First-principles data

MACE-MPA-0 (machine-learned potential) gives Pt5IrGe2Si in Pm a formation energy of -0.39 eV per atom.

EAM (force field) gives TiNiCuAl in P4mm, tetragonal ((001)-plane biaxial strain: -1.2%) (remark: doubtful: it relaxed to a cell whose proportions differ from the given one's by over 8%) an energy relative to the unstrained cell of 0.644 meV/atom and a mean in-plane stress, positive in tension of -0.580 GPa.

PBE gives Ba2Sn3 in Immm, orthorhombic a volume of 37.5 Å³ per atom.

PET-OMat-S+D3(BJ) (machine-learned potential) predicts that Hg2NBr in R3m, rhombohedral has a volume of 24.1 Å³ per atom.

LDA gives MnSe in Pmc2_1, orthorhombic (uniaxial [100] strain of -3%, laterally clamped) a mean distance to the nearest neighbour of 2.377 Å, a shortest distance from Se to its first shell of neighbours of 2.377 Å and a longest distance from Se to its first shell of neighbours of 2.393 Å.

rSCAN predicts that anti-ThCr2Si2-type Er2BiO2 (at 8 GPa) has a net magnetic moment of 1.16 μB per atom.

PBE+D3(BJ) predicts that MgS in P6_3mc, hexagonal ((0001)-plane biaxial strain: +1%) has a hole mass (harmonic mean over directions) of 0.678 m_e, an energy relative to the unstrained cell of 1.362 meV/atom and a mean in-plane stress, positive in tension of 1.014 GPa.

PBE gives a nanosheet of ordered W0.5Mo0.5Se2 an electron affinity of 3.74 eV.

GW (G₀W₀@PBE) gives GaAs a computed smallest direct gap of 0.616 eV. In experiments on it, the band gap is 1.42 eV (300 K).

LDA predicts that CsRbSnF6 in P3m1, trigonal ((10-10)-plane biaxial strain: +1%) has a volume of 16.0 Å³ per atom.

optB88-vdW predicts that Y2Re4SiGeC2 in Amm2, orthorhombic has a density of states within about 0.2 eV of the Fermi level of 0.511 states/eV per atom.

PBE gives Sc2PbTiO6 in P4/mmm, tetragonal a formation energy of -2.16 eV per atom.

rev-vdW-DF2 predicts that Ge2Ga2S5 in P-3m1, trigonal has a volume of 19.3 Å³ per atom.

PBEsol+D3 predicts that ordered Sb2Se0.75S0.25 in P3m1, trigonal (remark: doubtful) has a density of states within about 0.4 eV of the Fermi level of 0.449 states/eV per atom.

r2SCAN gives Ba2ZrPbO6 in I4/m, tetragonal ((001)-plane biaxial strain: -0.8%) a volume of 15.1 Å³ per atom.

PBEsol+D3(BJ) gives GeC in P3m1, trigonal a formation energy of 0.34 eV per atom.

PBEsol predicts that CuSn in P6/mmm, hexagonal ((0001)-plane biaxial strain: +2.4%) has a lattice constant a of 5.476 Å, a lattice constant c of 4.384 Å, a density of 7.973 g/cm³, a mean distance to the nearest neighbour of 2.709 Å, a shortest distance from Sn to its first shell of neighbours of 2.703 Å and a longest distance from Sn to its first shell of neighbours of 3.162 Å.

GFN1-xTB (tight binding) predicts that ordered Ge0.25Si0.75 in P-6m2, hexagonal ((11-20)-plane biaxial strain: +0.75%) has an energy relative to the unstrained cell of 1.264 meV/atom and a mean in-plane stress, positive in tension of 1.185 GPa.

HSE06@PBE predicts that GeSi2N4 in Pm, monoclinic (biaxially strained by -2.25% in the (010) plane, cell otherwise fixed) has a computed smallest direct gap of 5.471 eV.

PBE+D3(BJ) gives defect chalcopyrite HgGa2Se4 (biaxially strained by -3% in the (110) plane, cell otherwise fixed) a hole mass (harmonic mean over directions) of 0.228 m_e.

MS2 gives ordered W0.5Mo0.5C in Pmm2, orthorhombic (+1.6% [010] uniaxial strain) a density of states within about 0.2 eV of the Fermi level of 0.178 states/eV per atom and a mean Fermi velocity of 4.784 10⁵ m/s.

PBEsol predicts that a sheet of CuCdAsBr has a density of states within about 0.2 eV of the Fermi level of 0.243 states/eV per atom.

PBEsol predicts that Ge3Si3C in Cm, monoclinic (-1% [001] uniaxial strain) has a longest distance from Si to its first shell of neighbours of 2.417 Å.

LAK predicts that Y3Al2InN6 in P31m, trigonal has a hole mass (harmonic mean over directions) of 2.827 m_e.

PBE+D3(BJ) gives Mo4S3Se2Te3 in Pm, monoclinic ((001)-plane biaxial strain: +2%) a volume of 21.1 Å³ per atom.

LAK gives PtCo2Si6 in Immm a density of states within about 0.2 eV of the Fermi level of 0.257 states/eV per atom.

MACE-MPA-0 (machine-learned potential) gives WCu2Al in Fm-3m, cubic a bulk modulus of 199 GPa.

PBEsol predicts that TaWCo6 in P4/mmm, tetragonal (-3.6% [110] uniaxial strain) has a density of states within about 0.2 eV of the Fermi level of 0.985 states/eV per atom and a largest spin moment on one atom of 0.000 μB.

Stillinger-Weber (force field) predicts that CdZnSSe in P3m1, trigonal has a volume of 23.6 Å³ per atom.

r2SCAN predicts that ordered PtSi0.25Ge0.75 in Pm, monoclinic (biaxially strained by +3% in the (100) plane, cell otherwise fixed) has a mean distance to the nearest neighbour of 2.474 Å, a shortest distance from Pt to its first shell of neighbours of 2.390 Å and a longest distance from Pt to its first shell of neighbours of 3.210 Å.

LAK predicts that TaOSe in Cmmm, orthorhombic has a density of states within about 0.2 eV of the Fermi level of 0.401 states/eV per atom.

LDA predicts that ordered Sc0.5In0.5N in P4/mmm, tetragonal (remark: doubtful) has a mean electron effective mass of 0.23 electron masses.